First-principles data

compound  space group  theory  arithmetic mean of the Voigt and Reuss shear moduli [GPa]  aggregate Young's modulus Y (VRH) [GPa]  single-crystal elastic constant C11 [GPa]  single-crystal elastic constant C12 [GPa]  single-crystal elastic constant C13 [GPa]
MgCd4S3Se2  R3m, no. 160  PBEsol  16.65  45.45  83.64  44.76  39.75